With PBE, we obtain for a (110) slab of cesium lithium titanium oxide (Cs4LiTiO4) (space group I-4, No. 82) a specific surface energy of 0.04 J m⁻².
Calculations on the (111) surface of B2 NbRu (space group Pm-3m) with r2SCAN yield a specific surface energy of 2.28 J m⁻².
Calculations on Nd2AlO3N (space group I4mm, No. 107) with r2SCAN (remark: 4f moments left out) yield a net magnetic moment μ of 0.00 Bohr magnetons per atom.
With HSE06, we obtain for Ca3AsBr3 (space group Pm-3m) a computed minimum direct energy gap of 2.49 eV.
Calculations on molybdenum cadmium boride (Mo4CdB4) (space group P-4m2, No. 115) with r²SCAN+rVV10 yield a net magnetic moment μ of 0.00 Bohr magnetons per atom.
Calculations on pyrochlore scandium digermanate with r2SCAN yield a crystal density of 5.20 g cm⁻³, a signed distance to the hull of all other phases (positive above) of -8 meV atom⁻¹ and a cohesive energy of 6.02 eV/atom.
With r2SCAN, we obtain for Au3InPb intermetallic (space group P21/c, No. 14) a formation energy per atom of -0.13 eV/atom.
Calculations on Ti2CuSb3 (space group P-4m2) with r²SCAN, with faces that PET-OMat relaxed and DFT didn't yield an E_form (5 nm NP, MLFF-only slab relaxation) of -0.220 eV/atom.
Calculations on Cs3ScICl5 (space group C2/c) with r²SCAN+rVV10 yield an atomic volume of 34.9 Å³ per atom.
Calculations on RhF3 (rhodium(III) fluoride) (space group R-3c, No. 167) with r2SCAN yield a computed band-gap energy of 1.37 eV.
With r2SCAN, we obtain for zirconium tantalum boride (ZrTa4B10) (space group Cmmm, No. 65) a crystal density of 10.97 g cm⁻³, a signed distance to the hull of all other phases (positive above) of 49 meV atom⁻¹, a cohesive energy of 7.39 eV/atom and an electronic DOS g(EF) of 0.28 per eV per atom.
Calculations on InAs, doped with 10^18.6 cm⁻³ Zn, grown at 800 °C with anion share 0.5 and 10^−2.5 bar of hydrogen, annealed at 375 °C with VASP (PBEsol) (remark: in holes, at the solubility limit) yield a log10 of the maximum achievable doping in cm⁻³ of 20.52.
With r²SCAN+rVV10, we obtain for a (100) slab of copper iron sulfide (CuFe2S6) (space group P21/c, No. 14) (spin-restricted) a specific surface energy of 0.98 J m⁻².
With r2SCAN, we obtain for lanthanum ruthenium phosphide (LaRu2P) (space group Cmcm, No. 63) an atomic volume of 18.2 Å³ per atom.
With VASP (PBE), we obtain for a 1.4-µm-thick Ga4AsP3 layer doped at 1 × 10¹⁵ cm⁻³ (remark: an upper limit) a log₁₀ J_tun at breakdown of -20 A/cm².
With PBE, we obtain for Au deposited on strained Pd(100) (ε = +2%) at 330 K with a flux of 0.03 ML/s an E_diff (terrace) of 0.633 eV and a step-down barrier E_down of 0.529 eV.
Calculations on a (11-20) slab of Ba3Ir2Ga intermetallic (space group P63/mmc, No. 194) with r2SCAN yield a specific surface energy of 0.67 J m⁻².
Calculations on H|Ge1Si2|CH3 at −1.5% strain with 17×10¹² holes per cm² with Quantum ESPRESSO (PBE, charged gate) yield a ΔEg (Stark) of 89 meV and a t_CET of 1.67 nm.
Calculations on Si(111) terminated with 2/3 H and 1/3 As under −2% strain with VASP (PBE) yield a grafting energy E_graft of -0.222 eV per site, an IP of 4.60 eV and an EA of 4.24 eV.
Calculations on a (112) slab of lanthanum antimonide (La2Sb) (space group I4/mmm, No. 139) with r²SCAN+rVV10 yield a workfunction of 3.08 eV.
Calculations on zirconium lead carbide (Zr9Pb2C8) (space group R-3m, No. 166) with r²SCAN+rVV10 yield a crystal density of 7.78 g cm⁻³, a signed distance to the hull of all other phases (positive above) of 37 meV atom⁻¹, a cohesive energy of 7.31 eV/atom and an electronic DOS g(EF) of 0.29 per eV per atom.
Calculations on the (101) surface of Mg2Ga (space group I4/mcm) with r2SCAN yield a specific surface energy of 0.73 J m⁻².
Calculations on barium strontium calcium fluoride (BaSrCaF6) (space group P3m1, No. 156) with r2SCAN yield a net magnetic moment μ of 0.00 Bohr magnetons per atom.
Calculations on a (101) slab of rhodium germanide (Rh2Ge) (space group Pnma, No. 62) with r2SCAN yield a specific surface energy of 1.89 J m⁻².